Computed values

ScTaCo2Sb2 (Pmn2_1), p-type conduction by HSE06 + spin-orbit coupling → thermopower S with 1e+18 carriers/cm³ at 300 K 522 uV/K, thermopower S with 1e+19 carriers/cm³ at 300 K 325 uV/K, thermopower S with 1e+20 carriers/cm³ at 300 K 140 uV/K, thermopower S with 1e+21 carriers/cm³ at 300 K 72 uV/K
Ba2LaInO5 (Cmc2_1), p-type conduction by r2SCAN + spin-orbit coupling → thermopower S with 1e+18 carriers/cm³ at 300 K 688 uV/K, thermopower S with 1e+19 carriers/cm³ at 300 K 489 uV/K, thermopower S with 1e+20 carriers/cm³ at 300 K 292 uV/K, thermopower S with 1e+21 carriers/cm³ at 300 K 105 uV/K
Ba2MgS3 (Pnma), p-type conduction by HSE06 + spin-orbit coupling → thermopower S with 1e+18 carriers/cm³ at 300 K 530 uV/K, thermopower S with 1e+19 carriers/cm³ at 300 K 335 uV/K, thermopower S with 1e+20 carriers/cm³ at 300 K 164 uV/K, thermopower S with 1e+21 carriers/cm³ at 300 K 55 uV/K
Ba3YIrO6 (R-3c), p-type conduction by r2SCAN + spin-orbit coupling (remark: The holes are so heavy that they may hop rather than move in bands, which the calculation assumes) → thermopower S with 1e+18 carriers/cm³ at 300 K 761 uV/K, thermopower S with 1e+19 carriers/cm³ at 300 K 562 uV/K, thermopower S with 1e+20 carriers/cm³ at 300 K 363 uV/K, thermopower S with 1e+21 carriers/cm³ at 300 K 160 uV/K
Ag2GaBSe4 (I-4), electron transport by HSE06 + spin-orbit coupling → thermopower S with 1e+18 carriers/cm³ at 300 K -246 uV/K, thermopower S with 1e+19 carriers/cm³ at 300 K -88 uV/K, thermopower S with 1e+20 carriers/cm³ at 300 K -24 uV/K
elpasolite Cs2NaYBr6 (Fm-3m), holes by r2SCAN + spin-orbit coupling → thermopower S with 1e+18 carriers/cm³ at 300 K 655 uV/K, thermopower S with 1e+19 carriers/cm³ at 300 K 457 uV/K, thermopower S with 1e+20 carriers/cm³ at 300 K 268 uV/K, thermopower S with 1e+21 carriers/cm³ at 300 K 112 uV/K
Rb3CuO2 (P2_1/c), electron transport by r2SCAN + spin-orbit coupling → thermopower S with 1e+18 carriers/cm³ at 300 K -457 uV/K, thermopower S with 1e+19 carriers/cm³ at 300 K -263 uV/K, thermopower S with 1e+20 carriers/cm³ at 300 K -97 uV/K, thermopower S with 1e+21 carriers/cm³ at 300 K -16 uV/K
Ca6Sn2NF (Fm-3m), holes by r2SCAN + spin-orbit coupling (remark: The undoped crystal's own electrons and holes change the coefficient by 10 μV/K or more up to 10¹⁸ per cm³ at 600 K and up to 10¹⁹ at 900 K, and the second set's often at heavier doping and lower temperature too. Those values hang on the gap, and on giving electrons and holes the same relaxation time. r2SCAN usually makes a gap too narrow. HSE06 gives these bands a gap of 0.51 eV) → thermopower S with 1e+18 carriers/cm³ at 300 K 314 uV/K, thermopower S with 1e+19 carriers/cm³ at 300 K 144 uV/K, thermopower S with 1e+20 carriers/cm³ at 300 K 57 uV/K